compound & space group & system & method & result \\
\hline
BAl3N4 & P3m1 & - & GW (G0W0 from PBEsol) & calculated E_gap 5.69 eV \\
PdMoSi2 & #4 & - & PET-OMat-S (machine-learned potential) & mean atomic volume 14.4 Å³/atom \\
ScTlZnO4 & #160 & - & GGA-PBE & mean atomic volume 13.6 Å³/atom \\
Na2ZnTe2 & P21/c & - & SevenNet-l3i5 (machine-learned potential) & mean atomic volume 30.7 Å³/atom \\
rock-salt InN & Fm-3m & on the lattice of ZrN & PET-OMat-S (machine-learned potential) & isotropic shear modulus μ (Hill approximation) 110.9 GPa; aggregate Young's modulus Y (VRH) 283.9 GPa; elastic modulus C11 346.1 GPa; elastic modulus C12 149.3 GPa; elastic modulus C44 120.2 GPa; ν_VRH 0.280 \\
CrCuK4S4 & #23 & - & GGA-PBEsol & distance from S to its farthest first-shell neighbor 2.341 Å \\
Al4GaInSb6 & #156 & - & r2SCAN+D3(BJ) & mh* (harmonic average over directions) 0.169 m0 \\
Al2PBr & - & sheet & HSE06@PBE & calculated E_gap 1.02 eV \\
SnWS4 & #51 & ε_[010] = +0.5%, uniaxial & PBE+D3(BJ) & unit-cell parameter a 11.12 Å; unit-cell parameter b 3.368 Å; cell parameter along the c axis 6.429 Å; volumetric mass density 5.943 g/cc; mean nearest-neighbour distance 2.443 Å; distance from sulfur to the closest atom in its first coordination shell 2.360 Å \\
Cr2AlAs & P21 & - & rSCAN & net spin moment 0.83 μ_B/atom \\
Ni4AlLiSe8 & #216 & - & SevenNet-l3i5 (machine-learned potential) & isotropic shear modulus μ (Hill approximation) 20.02 GPa; aggregate Young's modulus Y (VRH) 54.91 GPa; elastic modulus C11 88.98 GPa; elastic modulus C12 62.12 GPa; elastic modulus C44 26.17 GPa \\
MgGaAlO4 & #160 & - & GGA-PBEsol & mh* (harmonic average over directions) 1.016 m0 \\